Calculated properties

## Ga2In2S5Se (C2, #5), -4.5% uniaxial strain along [100], other dimensions held
r²SCAN results
energy relative to the unstrained structure: 19.84 meV atom⁻¹
uniaxial stress (tension positive): -7.163 GPa

## Zn3TeS2 (I2_12_12_1, #24), +3% biaxial strain in the (001) plane, other dimensions held
PBEsol results
direction-averaged in-plane stress σip (positive for tension): 4.152 GPa

## Al2GaBSb4 (Amm2, #38)
PET-OMAD-S (machine-learned potential) results
elastic-constant Debye temperature TD: 274.7 K

## PbCuAsO4 (P-1, #2)
r²SCAN results
length of lattice vector a: 4.866 Å
b-axis lattice constant: 5.845 Å
c-axis lattice parameter: 7.989 Å
crystal density: 6.340 g/cm3
⟨dNN⟩: 1.811 Å
shortest As–X distance (X in the first shell): 1.682 Å

## ZnCd2Se2Te (I-4m2, #119)
PBEsol results
single-crystal elastic constant C13: 44.33 GPa
single-crystal elastic constant C33: 65.15 GPa
single-crystal elastic constant C44: 22.24 GPa
Poisson's ratio (Hill): 0.350
longitudinal sound velocity vl (polycrystalline): 3.605 km s⁻¹
shear sound speed (polycrystalline): 1.732 km s⁻¹

## ZnPbSn2S2Se2 (P2/m)
r2SCAN-L results
mean atomic volume: 25.1 Å^3/atom

## Ga4Mo2Ti5Hf (C2/m, #12)
SevenNet-0 (machine-learned potential) results
incompressibility: 138 GPa

## InGaAl3P5 (Imm2)
MACE-MPA-0+D3(BJ) (machine-learned potential) results
elastic-constant Debye temperature TD: 420.4 K

## Pt3Ti5 (Im-3m, #229)
PBEsol results
incompressibility: 188 GPa

## NbHf (P2_1/m, #11)
PET-OMat-S (machine-learned potential) results
enthalpy of formation: 0.06 eV/atom

## Re2WS5Te (Cm, #8)
SCAN+rVV10 results
enthalpy of formation: -0.42 eV/atom

## wurtzite MgTe (P6_3mc, #186), +1.5% biaxial strain in the (0001) plane
PBEsol on HSE06 bands + SOC results
electron mobility averaged over all directions at 300 K: 399.8 cm²/Vs
average electron mobility μe parallel to the strain plane at 300 K: 404.9 cm²/Vs
electron mobility perpendicular to the strained plane at 300 K: 389.7 cm²/Vs
directionally averaged hole mobility at 300 K: 43.16 cm²/Vs
average hole drift mobility in the plane of strain at 300 K: 26.51 cm²/Vs
mobility of holes along the normal to the strained plane at T = 300 K: 76.47 cm²/Vs

## TaScC2 (R-3m, #166)
PBEsol results
in-plane ρλ product: 23.79 10⁻¹⁶ Ω m²
product of resistivity and electron mean free path along the c direction: 25.39 10⁻¹⁶ Ω m²
Poisson's ratio (Hill): 0.203
longitudinal sound velocity vl (polycrystalline): 7.361 km s⁻¹
shear sound speed (polycrystalline): 4.492 km s⁻¹
elastic-constant Debye temperature TD: 655.6 K

## InNi2Pd (P4/mmm, #123)
HSE06 results
remark: doubtful: it relaxed to a cell whose proportions differ from the given one's by over 8%
lowest Γ-point phonon frequency excluding acoustic modes (imaginary reported as negative): 106.6 cm^-1

## OsAs4 (C222_1, #20)
r²SCAN results
remark: without LO-TO splitting
highest phonon wavenumber at q = 0 (without LO–TO splitting): 305 cm^-1

## Cd5MgSe6 (C222, #21)
PBEsol+D3(BJ) results
calculated bandgap energy: 1.01 eV